Computed values

According to r²SCAN, the (41-51) twin boundary of MoP with the WC structure has a minimum Mo-Mo internuclear distance of 2.73 Å, a nearest-neighbor Mo-P distance (shortest) of 2.28 Å and a minimum P-P internuclear distance of 2.27 Å. At the r²SCAN level, the Σ9 (111)/(-1-15)[1-10] asymmetric tilt grain boundary in bcc Mo shows a minimum Mo-Mo internuclear distance of 2.47 Å.